| Crystal | Symmetry | Theory | Remark | Result |
|---|---|---|---|---|
| 3C-BN voltage-blocking layer 20 µm thick with a dopant concentration of 2.5·10¹⁵ cm⁻³ | - | Golden-rule ionisation rates on PBE orbitals with energies corrected to HSE06 | - | holes' ionisation threshold 7.93 eV |
| monoclinic O4Tl2Zn3 | C2/c | HSE | - | calculated least direct gap 2.87 eV |
| tetragonal CuGeMg | P4/nmm | r²SCAN | - | volume 16.3 Å³/atom |
| BaSrPtBi | F-43m | r²SCAN | the magnetic order is undecided | largest atomic moment 0.11 μB; magnetisation 0.02 T; size of the spin polarisation at Fermi level 28 %; lead of parallel spins over the best other order 2.1 meV per magnetic atom |